Calculated properties

Q: What does r²SCAN+U+rVV10 give for Cl6GaV2 [#12]?
A: The ΔE_hull is 99 meV atom⁻¹ and the crystallographic density D_x is 3.16 g/cm^3.

Q: What does DFT-r2SCAN give for SrCaRu2O8 [P-3m1]?
A: The mean Bader effective charge Q_B of Sr is 1.70 e, the mean Bader effective charge Q_B of Ca is 1.66 e, the mean Bader effective charge Q_B of Ru is 2.13 e and the mean Bader effective charge Q_B of O is -0.95 e.

Q: What does r²SCAN with spin–orbit coupling give for B2 FeCo [Pm-3m]?
A: The orbital moment per Fe atom (M ∥ a) is 0.045 μB and the orbital moment per Co atom (M ∥ a) is 0.060 μB.

Q: What does DFT-r2SCAN give for In3Pt2Sr3 [#12]?
A: The Pt–In nearest-neighbor distance is 2.67 Å, the Sr–Pt nearest-neighbor distance is 2.95 Å and the Sr–In nearest-neighbor distance is 3.38 Å.

Q: What does r²SCAN+rVV10 give for Cl6CsHoPb [#149]?
A: The V_zz at the Cs nucleus is -0.79 ×10²¹ V/m², the (V_xx − V_yy)/V_zz at the Cs site is 0.00, the magnitude of the Cs quadrupole coupling constant is 0.065 MHz, the highest Cs NQR frequency is 0.014 MHz, the V_zz at the Pb nucleus is 4.15 ×10²¹ V/m² and the (V_xx − V_yy)/V_zz at the Pb site is 0.00.

Task: estimate the DFT-r2SCAN result for Ca3Cu6As5 [Pmmn].
Answer: mean Bader effective charge Q_B of Ca 1.42 e, mean Bader effective charge Q_B of Cu 0.06 e and mean Bader effective charge Q_B of As -0.92 e

Q: What does DFT-HSE06 give for HgRbSb [#194]?
A: The calculated band gap E_g is 0.00 eV.

Task: estimate the DFT-r2SCAN result for LaIrZn11 [C2/m].
Answer: ΔH_f -0.27 eV/atom